{"compound": "monoclinic HfO2", "system": "interstitial Co atom (Co_{i}), charge -1, atom: O with 1 Co at 1.88 Å and 3 Hf at 2.07 to 2.18 Å, 1.9 Å from the defect", "method": "PBEsol ΔSCF on r2SCAN geometries", "remark": "such values missed their lab check", "core-level O 1s binding-energy shift (relative to the same site in the perfect crystal) [eV]": 0.53, "core-level O 1s binding-energy shift (relative to the mean over O's sites in the perfect crystal) [eV]": 0.29}
{"compound": "amorphous phase of In-Ga-Zn-O with 4:1:1 cation stoichiometry", "system": "O atom (of a hydroxyl; neighbours In at 2.11 Å (which has 6 O), In at 2.29 Å (6 O), In at 2.38 Å (6 O); H at 0.980 Å; 0.98 Å from the defect) at interstitial H (charge +1; as a hydroxyl; nearest metals In at 2.4 Å, In at 2.6 Å, In at 2.7 Å, Ga at 2.8 Å and Ga at 2.8 Å)", "method": "HSE06 ΔSCF on r2SCAN geometries", "remark": "a learned potential made the glass; includes a lasting rearrangement of the glass; without the cell's charged background, about 0.2 eV higher per unit of positive charge", "core-level O 1s binding-energy shift (relative to its element's mean in the defect-free film) [eV]": 1.15}
{"compound": "amorphous Ga-Zn oxide (Ga:Zn = 1:2)", "system": "O atom (neighbours Ga at 1.91 Å (which has 4 O), Zn at 2.01 Å (3 O), Zn at 2.01 Å (4 O), Zn at 2.01 Å (4 O); 2.94 Å from the defect) at an O vacancy holding one H (charge +1; as H on metal; the missing O was bonded to 1 Ga and 3 Zn; nearest metals Zn at 1.7 Å, Zn at 2.3 Å, Zn at 2.5 Å, Zn at 2.6 Å and Ga at 3.3 Å)", "method": "r2SCAN ΔSCF", "remark": "not checked against measurements; a learned potential made the glass; includes a lasting rearrangement of the glass; without the cell's charged background, about 0.2 eV higher per unit of positive charge", "core-level O 1s binding-energy shift (relative to its element's mean in the defect-free film) [eV]": 0.19}
{"compound": "HfO2/SiO2 on Si(001)", "system": "O atom (bonded to 2 Si at 1.60 to 1.75 Å with an angle of 160°; 3.3 Å from the defect's centre; 0.1 Å into the Si from the Si/SiO2 interface at the channel's upper face) at interstitial H (charge -1; 0.9 Å into the Si from the Si/SiO2 interface at the channel's upper face) in a stack", "method": "PBEsol ΔSCF on HSE06 geometries", "remark": "atoms' shifts narrowly missed their lab check; one small model of the interface", "core-level O 1s binding-energy shift (relative to the same atom without the defect) [eV]": -1.26, "initial-state part of the O 1s shift (relative to the same atom without the defect) [eV]": -1.02, "final-state (screening) part of the O 1s shift (relative to the same atom without the defect) [eV]": -0.24}
{"compound": "amorphous phase of In-Ga-Zn-O with 1:3:6 cation stoichiometry", "system": "O atom (neighbours Ga at 1.81 Å (which has 4 O), Zn at 1.89 Å (4 O), Zn at 1.93 Å (3 O); 3.2 Å from the defect) at an O vacancy holding one H (charge -1; as H on metal; the missing O was bonded to 1 Ga and 3 Zn; nearest metals Zn at 1.7 Å, Ga at 1.8 Å, Zn at 2.1 Å, Zn at 2.1 Å and Ga at 3.4 Å)", "method": "HSE06 ΔSCF on r2SCAN geometries", "remark": "not checked against measurements; a learned potential made the glass; it may ionize in a larger cell; metals trap two of the electrons, and in HSE06 such forms are almost never as stable as charge +1; without the cell's charged background, about 0.2 eV higher per unit of positive charge", "core-level O 1s binding-energy shift (relative to its element's mean in the defect-free film) [eV]": -0.45}
{"compound": "Ru(0001), with a full layer of H in fcc hollows", "system": "O atom (bonded to S, and to Ru of the surface) of intact adsorbed SO2, coverage 0.99 per nm²", "method": "PBEsol ΔSCF on r2SCAN+rVV10 geometries", "remark": "not checked against measurements; a bond of the surface opens", "core-level O 1s binding-energy shift (relative to O bonded to S in gaseous SO2, after adding the adsorbate-free surface's work function) [eV]": -4.48}
{"compound": "bare hexagonal La2O3(0001) surface", "system": "surface O atom (bonded to 4 La; 1.1 Å below the adsorbate-free surface's top heavy atom) beside reacted H2S (split into SH (on La) and H (on O)), surface coverage 0.83 nm⁻²", "method": "HSE06 ΔSCF on r2SCAN+rVV10 geometries", "remark": "its lab check passed, but had no case like this; the substrate's O line converged slowly; other products may be lower; a little less sure, as it converged slowly", "core-level O 1s binding-energy shift (relative to the substrate's own line) [eV]": -0.24}
{"compound": "amorphous oxide of In and Ga in the atomic ratio 1:1", "system": "O atom (of a hydroxyl; neighbours Ga at 2.01 Å (which has 5 O), In at 2.13 Å (5 O), In at 2.44 Å (6 O); H at 0.982 Å; 0.98 Å from the defect) at interstitial H (charge -1; as a hydroxyl; nearest metals Ga at 2.3 Å, Ga at 2.5 Å, In at 2.6 Å, Ga at 2.6 Å and In at 2.9 Å)", "method": "HSE06 ΔSCF on r2SCAN geometries", "remark": "a learned potential made the glass; metals trap two of the electrons, and in HSE06 such forms are almost never as stable as charge +1; includes a lasting rearrangement of the glass; without the cell's charged background, about 0.2 eV higher per unit of positive charge", "core-level O 1s binding-energy shift (relative to its element's mean in the defect-free film) [eV]": 0.85}
{"compound": "HfZrO4", "space_group": "Pc", "system": "Ti on Hf's site next to Y on Zr's site, polar orthorhombic phase, Hf and Zr in alternate (001) planes, charge -1, atom: O with 1 Ti at 1.87 Å, 1 Zr at 2.14 Å and 1 Y at 2.18 Å, 1.9 Å from the defect", "method": "PBEsol ΔSCF on r2SCAN geometries", "remark": "such values missed their lab check", "core-level O 1s binding-energy shift (relative to the same site in the perfect crystal) [eV]": -0.28, "core-level O 1s binding-energy shift (relative to the mean over O's sites in the perfect crystal) [eV]": -0.50}
{"compound": "anatase (TiO2)", "system": "Al–Y defect pair (Al_{Ti}–Y_{Ti}), charge 0, atom: O with 1 O at 1.50 Å, 1 Al at 1.90 Å, 1 Ti at 2.13 Å and 1 Y at 2.28 Å, 1.9 Å from the defect", "method": "HSE06 ΔSCF on r2SCAN geometries", "remark": "such values missed their lab check", "core-level O 1s binding-energy shift (relative to the perfect crystal) [eV]": 2.94}
{"compound": "α-cristobalite SiO2(101) with 4.9 single silanols per nm²", "system": "O atom (in CH3O3Zn; bonded to 2 O) of the adsorbed product of the step O-ZnMe* + O3 → O-Zn(OOOMe)* (earlier: ZnMe2 binds at O-H and loses Me as CH4), coverage 0.61 per nm²", "method": "PBEsol ΔSCF on r2SCAN+rVV10 geometries", "remark": "not checked against measurements; the product may have lower forms; less sure, as electrons probably drifted into a level that the hole pulls down", "core-level O 1s binding-energy shift (relative to O bonded to 2 O in gaseous O3) [eV]": -6.72}
{"compound": "amorphous phase of In-Ga-Zn-O with 5:1:3 cation stoichiometry", "system": "O atom (neighbours Zn at 2.02 Å (which has 4 O), In at 2.04 Å (4 O), Zn at 2.13 Å (4 O), In at 2.23 Å (6 O); 2.51 Å from the defect) at an O vacancy (charge +2; the missing O was bonded to 2 In and 2 Zn; nearest metals In at 2.1 Å, Zn at 2.2 Å, In at 2.6 Å, Zn at 2.8 Å and In at 3.4 Å)", "method": "LAK ΔSCF on r2SCAN geometries", "remark": "not checked against measurements; a learned potential made the glass; without the cell's charged background, about 0.2 eV higher per unit of positive charge", "core-level O 1s binding-energy shift (relative to its element's mean in the defect-free film) [eV]": 0.69}